[r2SCAN+U] FeZr3F15 (R-3c): electron occupation of the 3d subshell per iron atom = 5.5, mean energy of the filled iron 3d states measured from the valence band edge = -4.78 eV, electron occupation of the 4d subshell per zirconium atom = 1.4, mean energy of the filled zirconium 4d states measured from the valence band edge = -3.63 eV, electron occupation of the 2p subshell per fluorine atom = 5.6, mean energy of the filled fluorine 2p states measured from the valence band edge = -2.03 eV
[r2SCAN] Ir3Si (I4/mcm): electron occupation of the 5d subshell per iridium atom = 7.9, centre of gravity of the occupied Ir 5d states with respect to the Fermi energy = -3.63 eV, electron occupation of the 3p subshell per silicon atom = 2.7, centre of gravity of the occupied Si 3p states with respect to the Fermi energy = -5.55 eV
[r2SCAN+U] KCoB4O6F3 (P21/c): electron occupation of the 2p subshell per oxygen atom = 5.0, mean energy of the filled oxygen 2p states measured from the valence band edge = -3.96 eV, electron occupation of the 2p subshell per fluorine atom = 5.6, mean energy of the filled fluorine 2p states measured from the valence band edge = -4.26 eV
[r2SCAN] LaYAl2 (Imm2): electron occupation of the 5d subshell per lanthanum atom = 2.4, centre of gravity of the occupied La 5d states with respect to the Fermi energy = -1.55 eV, electron occupation of the 4f subshell per lanthanum atom = 0.1, centre of gravity of the occupied La 4f states with respect to the Fermi energy = -1.01 eV, electron occupation of the 4d subshell per yttrium atom = 2.0, centre of gravity of the occupied Y 4d states with respect to the Fermi energy = -1.48 eV
[r2SCAN] La2Ni4P3 (I-4m2): electron occupation of the 5d subshell per lanthanum atom = 2.4, centre of gravity of the occupied La 5d states with respect to the Fermi energy = -3.25 eV, electron occupation of the 4f subshell per lanthanum atom = 0.2, centre of gravity of the occupied La 4f states with respect to the Fermi energy = -2.13 eV, electron occupation of the 3d subshell per nickel atom = 8.9, centre of gravity of the occupied Ni 3d states with respect to the Fermi energy = -1.99 eV
[r2SCAN+rVV10] Cs2ReI4Cl2 (C2/m): electron occupation of the 3p subshell per chlorine atom = 5.5, mean energy of the filled chlorine 3p states measured from the valence band edge = -2.85 eV
[r2SCAN+rVV10] C14H18MgO6 (P21/c): electron occupation of the 1s subshell per hydrogen atom = 0.6, mean energy of the filled hydrogen 1s states measured from the valence band edge = -4.87 eV, electron occupation of the 2p subshell per carbon atom = 2.7, mean energy of the filled carbon 2p states measured from the valence band edge = -5.02 eV, electron occupation of the 2p subshell per oxygen atom = 4.7, mean energy of the filled oxygen 2p states measured from the valence band edge = -3.57 eV
[r2SCAN] Y2PdCu3Ge4 (P-4m2): electron occupation of the 4s subshell per germanium atom = 1.4, centre of gravity of the occupied Ge 4s states with respect to the Fermi energy = -8.99 eV, electron occupation of the 4p subshell per germanium atom = 3.1, centre of gravity of the occupied Ge 4p states with respect to the Fermi energy = -3.50 eV
[r2SCAN+U] TlBe2NpCl8 (R-3): electron occupation of the 6s subshell per thallium atom = 2.0, mean energy of the filled thallium 6s states measured from the valence band edge = -3.63 eV, electron occupation of the 6p subshell per thallium atom = 0.5, electron occupation of the 6d subshell per neptunium atom = 1.5, electron occupation of the 5f subshell per neptunium atom = 4.2, mean energy of the filled neptunium 5f states measured from the valence band edge = -0.28 eV
[r2SCAN] KPtAtO6 (P312): electron occupation of the 2p subshell per oxygen atom = 4.8, mean energy of the filled oxygen 2p states measured from the valence band edge = -2.83 eV
[r2SCAN+rVV10] Au2Bi2Sb (R-3m): electron occupation of the 5s subshell per antimony atom = 1.8, centre of gravity of the occupied Sb 5s states with respect to the Fermi energy = -9.31 eV, electron occupation of the 5p subshell per antimony atom = 3.4, centre of gravity of the occupied Sb 5p states with respect to the Fermi energy = -3.48 eV
[r2SCAN+rVV10] Rb5TlS4 (Pmmn): electron occupation of the 4p subshell per rubidium atom = 6.0, mean energy of the filled rubidium 4p states measured from the valence band edge = -10.35 eV, electron occupation of the 6s subshell per thallium atom = 1.2, mean energy of the filled thallium 6s states measured from the valence band edge = -5.44 eV, electron occupation of the 6p subshell per thallium atom = 1.6, electron occupation of the 3p subshell per sulfur atom = 5.1
[r2SCAN] Y2O2(O2) (C2/m): electron occupation of the 4d subshell per yttrium atom = 1.2, mean energy of the filled yttrium 4d states measured from the valence band edge = -2.61 eV, electron occupation of the 2p subshell per oxygen atom = 4.7, mean energy of the filled oxygen 2p states measured from the valence band edge = -2.40 eV
[r2SCAN] TlFeS2 (C2/m): electron occupation of the 6s subshell per thallium atom = 1.9, mean energy of the filled thallium 6s states measured from the valence band edge = -4.44 eV, electron occupation of the 6p subshell per thallium atom = 0.9, electron occupation of the 3d subshell per iron atom = 6.3, mean energy of the filled iron 3d states measured from the valence band edge = -3.49 eV, electron occupation of the 3p subshell per sulfur atom = 4.7
[r2SCAN+rVV10] CoCr3Te8 (C2/m): electron occupation of the 5p subshell per tellurium atom = 4.3, centre of gravity of the occupied Te 5p states with respect to the Fermi energy = -2.72 eV
[r2SCAN] ScZr2TiBi2 (I4mm): electron occupation of the 6s subshell per bismuth atom = 1.6, centre of gravity of the occupied Bi 6s states with respect to the Fermi energy = -11.64 eV, electron occupation of the 6p subshell per bismuth atom = 3.8, centre of gravity of the occupied Bi 6p states with respect to the Fermi energy = -3.34 eV